First-principles data

CoCu2Ba2O2S2 (I4/mmm), neutral point defect V(Co), cell size N_atoms = 36 by DFT (r2SCAN) => mean outward shift of the defect site's first shell of neighbours 0.236 Å, largest shift of a host atom 0.237 Å
Ag4Pt7 (100) surface (C2/m), 8.9 Å slab by HISS => computed band gap 0.00 eV
Zn2PdNb (110) surface (P4/mmm), 6.1 Å slab by DFT (PBEsol) (remark: doubtful) => density of states within about 0.2 eV of the Fermi level 0.792 states/eV per atom
Ga3PSb2 (Pmm2), Te substituting for Sb (site 3 of 3), 1 in 8 by DFT (PBEsol) => computed gap between filled and empty levels 0.000 eV